According to HSE06, the Zr interstitial in Si (charge 0, spin 1, about C3v symmetry, nucleus: Si with 4 Si at 2.31 to 2.49 Å and 1 Zr at 2.48 Å, 2.48 Å from the atom with the most spin) (remark: the ground state is unsure; not fully relaxed) has a spin density integrated over the atom's Voronoi cell of 0.038 electrons, a l = 0 projected spin population in the atom's PAW sphere of -0.002 electrons, a l = 1 component of the spin population in the atom's PAW sphere of -0.004 electrons and a d-projected spin magnetization within the atom's PAW sphere of 0.007 electrons.

According to PBEsol on HSE06 geometries, a F-for-C substitution complexed with the F interstitial in 4H-CSi (4H polytype, charge +1, spin 1/2, on the quasi-cubic site of C, about C1 symmetry, nucleus: Si with 1 F at 1.76 Å and 3 C at 1.83 to 1.85 Å, 3.51 Å from the atom with the most spin) (remark: probably depends on the cell's size) has a spin density integrated over the atom's Voronoi cell of 0.044 electrons.

At the DD-PBE0 on HSE06 geometries level, a Co-for-Hf substitution in m-HfO2 (charge +2, spin 3/2, about C1 symmetry, nucleus: Co with 6 O at 1.84 to 1.97 Å, part of the defect and with the most spin) (remark: a lower, rearranged state exists; the ground state is unsure) shows a spin density integrated over the atom's Voronoi cell of 1.055 electrons.

At the DD-PBE0 on HSE06 geometries level, a C-for-Si substitution in beta-N4Si3 (charge -1, spin 1/2, about C1 symmetry, nucleus: Si with 4 N at 1.72 to 1.79 Å, 3.0 Å from the atom with the most spin) (remark: this charge is never the stable one) shows a spin density integrated over the atom's Voronoi cell of 0.024 electrons.